Q: What does DFT-LDA give for a (110)-oriented film of gallium bismuthide (thickness: approx. 9 Å)?
A: The ionization potential is 4.29 eV.

Q: What does DFT (PBEsol) give for TiRu2Al (space group P4/mmm)?
A: The density of states N(E) averaged over approximately EF ± 0.4 eV is 0.549 states/eV per atom.

Q: What does WC give for the (111) facet of L12 Pt3Mn (space group Pm-3m, no. 221) (film thickness 9.1 Å)?
A: The calculated band gap is 0.00 eV.

Task: estimate the DFT (PBEsol) result for the (10-10) facet of NiAs-type nickel bismuthide (space group P63/mmc, no. 194) (film thickness 10.7 Å).
Answer: average nearest-neighbour interatomic distance 2.598 Å, separation of the film's two opposite outermost atomic planes 9.223 Å and minimum nearest-neighbour distance 2.518 Å

Q: What does DFT (PBEsol) give for the (001) surface of MoCo2B4 (space group Immm) (12.4 Å film)?
A: The work function is 5.13 eV.

Task: estimate the DFT-LDA result for Si at the P position (Si(P)) (site 2 of 2) in Al4P2AsSb (space group Pm, no. 6) (x_Si = 12.5%) (remark: doubtful).
Answer: total spin magnetic moment of the cell 0.000 μB and maximum site-projected spin moment 0.000 μB

Q: What does DFT-LDA give for Sn substituting for Mo in CrMoN2 (space group P63/mmc) (1 in 8) (remark: doubtful)?
A: The density of states N(E) averaged over approximately EF ± 0.4 eV is 0.590 states/eV per atom.

Task: estimate the DFT (PBEsol) result for Pb3ZrTi2O9 (space group Pmm2).
Answer: lattice constant a 3.963 Å, b 11.79 Å and lattice parameter c 4.272 Å

Q: What does DFT (PBE) give for a neutral In-on-Ga antisite (site 1 of 3) in InGaAs2 (space group P1) (24-atom cell, from the pure elements) (remark: doubtful)?
A: The ΔEf is 0.22 eV.

Task: estimate the r2SCAN meta-GGA result for Al at the B position (Al(B)) (site 3 of 3) in hP12-tungsten diboride (space group P63/mmc, no. 194) (x_Al = 3.12%).
Answer: lattice constant a 3.045 Å, lattice parameter c 14.04 Å, average bond length at the dopant site (3 nearest neighbors) 1.917 Å and relative change in mean atomic volume 2.583 %

Task: estimate the DFT-LDA result for the (10-10) facet of hexagonal close-packed zinc (film thickness 11.3 Å) (remark: doubtful).
Answer: density of states N(E) averaged over approximately EF ± 0.4 eV 0.253 states/eV per atom

Q: What does PBE+D3(BJ) give for a neutral As vacancy defect (Vac(As)) in molybdenum diarsenide (space group I4/mmm, no. 139) (27-atom simulation cell, As-rich chemical potentials)?
A: The ΔEf is -1.42 eV.